Computed values

H diffusion away from the bulk at the Si-terminated Mo3Si(110) surface, the most weakly bound atom of an adsorbed layer of 10.3 H atoms/nm² (7 per cell), with the others left on the surface, from its most stable site 2.15 to 4.3 Å deep to that up to 2.15 Å deep / BEEF-vdW on rescaled rev-vdW-DF2 geometries (remark: not checked against measurements) / overall ΔE‡ (no ZPE correction) 0.34 eV
CHCHCH adsorbate on delta-Ni2Si(100) indexed with b < a < c, Ni termination, precovered with Si at 15.3 nm⁻², 1.05 nm² cell / rev-vdW-DF2 (remark: this method missed its lab check on clean surfaces) / ΔEf [CH4(g)/H2(g) reference] 2.98 eV / adsorption energy relative to that on the clean surface (positive = destabilized) -0.19 eV
α-quartz SiO2, Al substitutional on Si paired with a Ga substitutional on Si, in its lowest form at each charge / HSE06 (remark: not checked against measurements) / relaxation volume (charge state -1, electron reservoir at the VBM) 19.1 Å^3 / Ω_rel for q = -1 with EF at the conduction-band minimum 2.3 Å^3
C adsorbed on Mo(111), 1.9 C atoms/nm², most stable site / BEEF-vdW on rescaled rev-vdW-DF2 geometries (remark: the same calculation in rev-vdW-DF2 missed its lab check on pure metals) / energy of adsorption per C atom from CH4 gas, releasing 2 H2 to the gas phase (negative for an exothermic reaction) 1.27 eV